Computed values

Task: estimate the PBE result for a neutral v_Al center (site 2 of 6) in Al6N5P (Cm, No. 8) (36 atoms/cell).
Answer: total spin magnetic moment of the cell 0.999 μB and largest single-site spin moment (m_max) 0.396 μB

Q: What does PBE give for the (111) facet of L12 FePd3 (Pm-3m, No. 221) (4.5 Å thick film)?
A: The surface energy γ is 1.40 J/m².

Q: What does PBE give for the (001) facet of B1 LuN (11.9 Å thick film)?
A: The valence band maximum below the vacuum level is 3.32 eV.

Task: estimate the r2SCAN result for the (010) facet of AsIn3PSb (Imm2, No. 44) (10.9 Å thick film) (remark: doubtful: it includes the strain energy of another functional's geometry).
Answer: surface energy γ 0.54 J/m²

Q: What does revPBE give for the (001) facet of O2V(B) (6.2 Å thick film)?
A: The net magnetic moment μ is 0.33 Bohr magnetons per atom.

Q: What does PET-MAD-S 1.6 (machine-learned potential) give for the (100) surface of WRuO4 (Cmmm) (10.1 Å film)?
A: The surface energy γ is 1.74 J/m².

Task: estimate the PBE result for a neutral In_As center in AsInPt5 (P4/mmm, No. 123) (28 atoms/cell).
Answer: average displacement of first-nearest-neighbor atoms away from the defect site 0.097 angstrom and maximum host-atom displacement 0.100 angstrom

Q: What does RPBE give for the (0001) surface of Zn2Ti3O8 (R-3m) (9.4 Å film)?
A: The computed band gap Eg is 2.52 eV.

Q: What does LDA give for a N_S center in 1T-NbS2 (+1% biaxial strain in the (0001) plane, 1/18 doping)?
A: The electronic DOS in a window of about ±0.4 eV centered on the Fermi energy is 0.502 states/eV per atom.

Task: estimate the PW91 result for a (110)-cut slab of AuPt (~12 Å slab cut parallel to the {100} planes of the cubic parent structure).
Answer: electronic DOS in a window of about ±0.2 eV centered on the Fermi energy 0.934 states/eV per atom

Task: estimate the PBEsol result for the (100) surface of VMnSi4 (C2/m) (15.1 Å film) (remark: doubtful).
Answer: nearest-neighbor distance averaged over all atoms 2.438 angstrom, slab thickness between the outermost nuclei 13.92 angstrom and shortest interatomic distance d_min 2.330 angstrom

Task: estimate the WC result for hcp Y.
Answer: electronic DOS in a window of about ±0.2 eV centered on the Fermi energy 1.947 states/eV per atom

Q: What does PBE give for the (11-20) facet of Al2C2NbTi3 (P3m1, No. 156) (6.1 Å thick film)?
A: The electronic DOS in a window of about ±0.2 eV centered on the Fermi energy is 0.658 states/eV per atom.

Task: estimate the PBEsol result for a neutral Ge_Si center (next to 1 Ge, 2 Si and 1 Sn) in GeSi8Sn3 (P31m, No. 157) (pure-element reservoirs, 36-atom supercell).
Answer: E_f -0.12 eV

Q: What does PBEsol give for the (110) facet of HgTe (F-43m, No. 216) (6.9 Å thick film)?
A: The surface energy γ is 0.21 J/m².

Task: estimate the PBE result for the (11-20) facet of AlGaN3Sc (P3m1, No. 156) (9.2 Å thick film).
Answer: electron affinity (EA) 3.26 eV

Task: estimate the LDA result for the (11-20) facet of AlAsIn2P2 (P3m1, No. 156) (4.2 Å thick film) (remark: doubtful: it includes the strain energy of another functional's geometry).
Answer: surface energy γ 0.62 J/m²

Q: What does LDA give for a (11-20)-cut slab of BInP2 (thickness ≈ 7 Å, indices referred to the ordered cell, Sb substituted for the outermost P)?
A: The valence band maximum below the vacuum level is 4.85 eV.

Task: estimate the LDA result for the (111) facet of awaruite (FeNi3) (8.2 Å thick film).
Answer: electronic DOS in a window of about ±0.2 eV centered on the Fermi energy 0.932 states/eV per atom, spin polarization near EF -66.11 % and largest single-site spin moment (m_max) 2.852 μB

Task: estimate the EAM (force field) result for Mo3W (R-3m, No. 166).
Answer: mean atomic volume 15.8 Å³/atom

Measurements on GeTe (R3m) find an electron affinity of 4.2 eV (2e+20 carriers per cm³, from Al-Al2O3-GeTe junction, tunnelling).
Task: estimate the PBE+SOC result for the (100) surface of GeTe (Pnma) (6.0 Å film).
Answer: electron affinity (EA) 3.34 eV

Task: estimate the r²SCAN+rVV10 result for P substituting for S (site 2 of 3) in Cd6S5Se (P-3m1) (1 in 15) (remark: doubtful).
Answer: electronic DOS in a window of about ±0.4 eV centered on the Fermi energy 0.147 states/eV per atom

Q: What does LAK give for LiSnSr (P6_3/mmc, No. 194) (remark: doubtful: it includes the strain energy of another functional's geometry)?
A: The ΔEf is -0.49 eV atom⁻¹.

Q: What does HSE06 give for a neutral Se-on-S antisite (site 2 of 4) in a sheet of Hf3S4Se2 (27-atom cell) (remark: doubtful)?
A: The valence band maximum below the vacuum level is 6.41 eV.